DFT results

a Ga dangling bond (backed by three N) near the interface of Si3N4 on the polar faces of GaN, 0.6 Å into the GaN from interface 1, the Ga face, (0001), of GaN against Si3N4, total charge 0, reaction: Ga• + HF → Ga-F + H by RPBE (remark: one path at one site in one model; the released atom ends up bonded, not free; an end point may not be fully relaxed; not checked against measurements) => energy of the initial state relative to the neutral dangling bond alone and HF in the gas 1.43 eV
near-interface Ge dangling bond backed by three O, GeO$_2$ on Ge(001), 3.7 Å into the amorphous GeO2 from interface 2, total charge 0, reaction: Ge• + HF → Ge-F + H by DFT-HSE06 (remark: one path at one site in one model; not checked against measurements) => energy of the initial state relative to the neutral dangling bond alone and HF in the gas -0.35 eV, energy of the final state relative to the neutral dangling bond alone and HF in the gas 0.88 eV, reaction energy from separated reactants to separated products 0.81 eV
germanium dangling bond with three silicon neighbors near the interface between SiO$_2$ and relaxed Si$_{0.75}$Ge$_{0.25}$(001), 0.5 Å into the Si0.75Ge0.25 from interface 2, total charge 0, reaction: Ge• + HF → Ge-F + H by LC-ωPBE (remark: one path at one site in one model; the released atom ends up bonded, not free; not checked against measurements) => energy of the initial state relative to the neutral dangling bond alone and HF in the gas 0.01 eV, energy of the transition state relative to the neutral dangling bond alone and HF in the gas 1.47 eV
SiO$_2$ on (001) silicon (model 2), Si dangling bond (backed by three Si, a model of the Pb1 centre) near the interface, 1.1 Å into the Si from interface 2, total charge 0, reaction: Si• + HF → Si-F + H by r²SCAN+rVV10 (remark: one path at one site in one model; the released atom ends up bonded, not free; an end point may not be fully relaxed; not checked against measurements) => energy of the initial state relative to the neutral dangling bond alone and HF in the gas -0.32 eV, energy of the transition state relative to the neutral dangling bond alone and HF in the gas 0.97 eV
Ge•(Si₂Ge) dangling bond near the relaxed Si$_{0.5}$Ge$_{0.5}$(001)/SiO$_2$ boundary, 0.5 Å into the Si0.5Ge0.5 from interface 2, total charge 0, reaction: Ge• + HF → Ge-F + H by HISS (remark: one path at one site in one model; the released atom ends up bonded, not free; not checked against measurements) => energy of the initial state relative to the neutral dangling bond alone and HF in the gas 0.00 eV, energy of the transition state relative to the neutral dangling bond alone and HF in the gas 1.32 eV, energy of the final state relative to the neutral dangling bond alone and HF in the gas -0.01 eV